Calculated properties

tetragonal NbIr₈(110) surface (space group I4/mmm), thickness t = 11.6 Å; LDA (remark: doubtful: it includes the strain energy of another functional's geometry); surface energy 3.60 J/m²
orthorhombic Ag₂SnSe₃(010) surface (space group Imm2), thickness t = 6.3 Å; PET-OMat-S (machine-learned potential); surface energy 0.15 J/m²
Zr2TiRuN4 (space group P21/m), (010) surface, 8.0 Å film; PET-OMAD-S (machine-learned potential); surface energy 2.53 J/m²
tetragonal ordered Cd₀.₂₅Zn₀.₇₅O(100) surface (space group I4̄2m), thickness t = 11.7 Å; r2SCAN; surface energy 2.05 J/m²
rhombohedral ordered In₀.₂Ga₀.₈As₀.₄Sb₀.₆(112̄0) surface (space group R3m), thickness t = 8.5 Å; rMS-RPBEl (remark: doubtful: it includes the strain energy of another functional's geometry); surface energy 0.41 J/m²
monoclinic W₃GaAl₃Ge₂(001) surface (space group C2), thickness t = 20.0 Å; PET-OMat-S (machine-learned potential); surface energy 1.75 J/m²
monoclinic SrZnSn₂(010) surface (space group P2₁/m), thickness t = 9.0 Å; HISS (remark: doubtful: it includes the strain energy of another functional's geometry); surface energy 0.59 J/m²
orthorhombic lutetium sesquitelluride(010) surface (space group Fddd), thickness t = 11.9 Å; HSE06; surface energy 0.36 J/m²